Calculated properties

## adsorbate-free Ir(111), surface Ir atom (bonded to 9 Ir, and to C of the adsorbate; 0.1 Å above the adsorbate-free surface's top heavy atom) beside intact adsorbed (1,3-cyclohexadiene)(methylcyclopentadienyl)iridium, adsorption density 0.98 nm⁻²
PBEsol ΔSCF on r²SCAN+rVV10 geometries results
remark: its lab check passed, but had no case like this; partly dissociated, with a bond stretched by over 18%
Ir 4f7/2 core-level binding energy relative to EF (calibrated against one experimental peak): 60.54 eV
ΔEB(Ir 4f7/2) relative to the substrate line: -0.27 eV